Computed values

- NdNiO2 in P4/mmm: r²SCAN shear modulus G 81 GPa, modulus of elasticity 211 GPa
- AgTe5 in Cmcm, (100) surface: r²SCAN+rVV10 specific surface energy 0.36 J m⁻²
- Nb1 Se8 V3 in P6̄m2, no. 187: r²SCAN+rVV10 calculated density 5.79 g/cm^3, energy above the lowest-energy combination of other phases 29 meV per atom, atomization energy per atom 4.48 eV per atom, density of states at the Fermi level 0.12 per eV per atom
- Cs1 Hg1 Te3 Y1 in Cmcm, no. 63, temperature: 300, doping: 20: r²SCAN with spin-orbit coupling conductivity effective mass at an electron concentration of 10²⁰ cm⁻³ and 300 K 0.50 m_0, (S²σ)_max for electron doping (CRTA, τ = 10 fs, T = 300 K) 4.0 μW/(cm K²), peak thermoelectric power factor (PF) for electrons along the most favorable axis at 300 K with a constant relaxation time of 10 fs 10.2 μW/(cm K²), inertial (conductivity) effective mass at 300 K with 10²⁰ holes/cm³ 0.53 m_0, maximum p-type power factor at 300 K (τ = 10 fs) 4.0 μW/(cm K²), best-axis power factor S²σ at optimal hole doping at 300 K for a relaxation time of 10 fs 7.6 μW/(cm K²)
- Ga1 N1 Y3 in Pm3̄m, no. 221, (1 0 0)-oriented surface: r²SCAN (remark: on the Y2N side of (100), with the saddle 0.07 eV below the gas) energy barrier for dissociating gaseous H₂ on the surface (r²SCAN) 0 eV
- Zr2I3Cl3 in Amm2: r²SCAN+rVV10 net magnetization 0.00 Bohr magnetons per atom
- GaSiSe in R-3m, Si on Ga's site: the study of a defect in DD-RSH-CAM (with r²SCAN+rVV10's lattice and size correction) EC − ED (DD-RSH-CAM) 0.43 eV, DD-RSH-CAM acceptor transition level of the defect relative to the valence band maximum 1.41 eV, DD-RSH-CAM energy separation between the deepest defect level and the nearer of the VBM and CBM 0.43 eV
- Nb54 P1 in P4/mmm, no. 123, no spin: r²SCAN ΔHf -0.01 eV per atom
- double perovskite LiLa₂MoO₆: HSE computed electronic band gap 1.64 eV
- Ag1 Cl5 Na4 in Immm, no. 71: r²SCAN+rVV10 shear modulus G 16 GPa, modulus of elasticity 42 GPa
- Co1 Cu1 Sb2 in P3̄m1, no. 164, (011̄1)-oriented surface: r²SCAN WF 4.53 eV
- Ga3 Hf2 Sc1 in Imm2, no. 44: r²SCAN calculated density 8.98 g/cm^3, energy above the lowest-energy combination of other phases 21 meV per atom, atomization energy per atom 4.82 eV per atom, density of states at the Fermi level 0.62 per eV per atom
- Nb3 O6 Ti1 in R3̄, no. 148, neutral O monovacancy: r²SCAN net moment change per monovacancy (ΔM_vac) 0.00 μ_B
- chalcopyrite BeSiAs₂, (1 1 0)-oriented surface: the study of adsorption in HSE06 (starting from r²SCAN's structures) adsorption energy E_ads of O at the HSE06 level 0.07 eV, adsorption energy E_ads of S at the HSE06 level -0.18 eV, oxygen adsorption energy minus sulfur adsorption energy with the HSE06 hybrid functional 0.24 eV
- As4 Ga2 Mg1 Si1 in I4̄2m, no. 121, (1 0 2)-oriented surface: r²SCAN (remark: on (102), N next to Si, H to As) DFT-r2SCAN reaction barrier for NH₃ dissociation from the adsorbed molecular precursor 1.04 eV, r2SCAN dissociative adsorption energy of NH₃ (adjacent fragments) -0.98 eV, r2SCAN transition-state energy for NH₃ dissociation -0.405 eV
- Sr8GaAl11O24Se2 in P-4: r²SCAN bulk modulus B0 87 GPa
- B1 Fe3 O6 in Pnma, no. 62, neutral Fe monovacancy, Fe-rich: r²SCAN+U defect formation energy 7.37 eV
- Cu2 Ge1 Mg1 Se4 in I4̄2m, no. 121: the study of doping limits (r²SCAN, against HSE06's band edges) EC − EF at the n-type doping limit 0.47 eV, p-type dopability limit above the valence band edge 0.12 eV
- MnP-type rhodium germanide, (0 1 1)-oriented surface: RPBE energy of oxygen adsorption with the revised Perdew–Burke–Ernzerhof (RPBE) functional 1.35 eV, energy of nitrogen adsorption with the revised Perdew–Burke–Ernzerhof (RPBE) functional 1.50 eV, RPBE adsorption energy difference E_ads(N) − E_ads(O) 0.154 eV
- MgCdZn2Se4 in I-42m, interstitial O: r²SCAN+rVV10 binding energy for single-O insertion 0.45 eV, ΔV_rel(O_i) 7.9 Å^3, net cell magnetic moment change ΔM for one added O atom 0.00 μ_B
- Ba1 Fe1 S5 Sm2 in I4/mcm, no. 140: r²SCAN (remark: 4f moments left out; the magnetic order is undecided) net magnetization 0.44 Bohr magnetons per atom
- C1 N4 Ti5 in R3̄m, no. 166, (101̄7)-oriented surface: r²SCAN WF 2.93 eV
- Mg1 Y3 in P6₃/mmc, no. 194, (101̄0)-oriented surface: r²SCAN WF 3.38 eV
- In2V2O7 in C2/m: r²SCAN+U+rVV10 calculated density 5.06 g/cm^3, energy above the lowest-energy combination of other phases 50 meV per atom